* IrLi₂Si₃(112̄0) (P6₃/mmc, hexagonal): r2SCAN surface energy per unit area 1.15 J/m²
* GaMgOsTa (F4̄3m, cubic): r2SCAN mass density 12.55 g cm⁻³, energy above the convex hull of competing phases 79 meV atom⁻¹, crystal binding energy relative to isolated atoms 5.39 eV/atom
* Bi₁₂Br₄LaSr₁₅ (Im3̄m, cubic): r2SCAN+rVV10 elastic shear modulus 12 GPa, modulus of elasticity in tension 31 GPa
* BiHfO₈Ti₂ (P4̄2m, tetragonal), gap: G0W0: derived from HSE06, and from the Bethe-Salpeter equation (on r2SCAN's bands, from G0W0's gap), with any spin-orbit correction spin-orbit-corrected transition energy of the lowest dipole-allowed exciton 1.16 eV
* AcTiO3 (I4/mcm): r2SCAN, for the best-conducting or the mean polarisation lowest plasmon energy (best-conducting or mean polarization) 1.70 eV
* BiO₃Pr (R3c, rhombohedral): a thermal average over PBEsol's bands (fitted to HSE06's) electron conductivity effective mass (HSE06) 1.125 m_0
* BiInSi2Te6 (P312): r2SCAN+rVV10 volume per atom 32.5 Å^3/atom
* Bi2Ti2O7 (P32), gap: own, wavelength: 589, thickness: 500: r2SCAN with independent particles and r2SCANh's gap, where absorption reaches 1 per μm absorption onset (α = 1 μm⁻¹) 3.76 eV
* SbSn₄Te₇ (P3̄m1, trigonal): vdW-DF-cx magnetic moment 0.00 μB per atom
* PoS₂ (P3̄m1, trigonal): HSE06 calculated energy gap 1.04 eV
* MnO₄Rh₂ (P2/m, monoclinic): r2SCAN+U volume per atom 11.3 Å^3/atom
* orthorhombic zinc tin nitride (Pna2₁, orthorhombic): HSE06 calculated minimum direct band gap 1.41 eV, mass density 6.55 g cm⁻³, energy above the convex hull of competing phases 26 meV atom⁻¹
* LiTe₃ (Im3̄m, cubic), wavelength: 633, thickness: 10: r2SCAN+rVV10 a* value -1, b* component in CIE L*a*b* color space 4, C*ab 5, solar absorptivity of a planar surface 18 %, daylight transmittance at a film thickness of 10 nm 49 %, bandwidth of hyperbolic dispersion 0.00 eV
* CsPbSb (P6₃mc, hexagonal), temperature: 600, bands: hse06, carriers: holes, doping: 19: phonons at Γ and the response to a field (r2SCAN+rVV10) static dielectric constant εs (AMSET input) 13.1, effective energy of the polar optical phonons 12 meV
* Cu₂LiSi (Fm3̄m, cubic), spin-orbit: if heavy: anisotropic Eliashberg theory in r2SCAN anisotropic Eliashberg Tc (r2SCAN, with any spin-orbit correction) 0.0 K
* CaHf₂N₃ (Pnma, orthorhombic): r2SCAN lowest plasma energy Ep over electric-field directions 4.04 eV, plasma frequency anisotropy ωp,mid/ωp,max along the principal axes 0.75, solar absorptivity of a planar surface 49 %, daylight transmittance at a film thickness of 200 nm 7 %, localized surface plasmon resonance quality factor −ε1/ε2 at 555 nm 0.00, reflectivity at 555 nm 10 %